| crystal | symmetry | theory | bulk modulus [GPa] |
|---|---|---|---|
| NbCo3NiAg | #160 | PET-OMat-S (machine-learned potential) | 178 |
| ScHfZr2 | #62 | PBEsol | 92 |
| La8Sb3As2S3 | #12 | MACE-MPA-0 (machine-learned potential) | 62 |
| AgIn3P2Te2 | #115 | LDA | 59 |
| ScInS2 | #194 | PET-OMat-S (machine-learned potential) | 48 |
| Ta8VMo3 | #107 | MACE-MPA-0 (machine-learned potential) | 232 |
| ordered Al0.125In0.125Ga0.75Te0.75Se0.25 | #8 | PET-OMat-S+D3(BJ) (machine-learned potential) | 28 |
| ordered Ge3.5Si2.5C | #160 | MACE-MPA-0 (machine-learned potential) | 81 |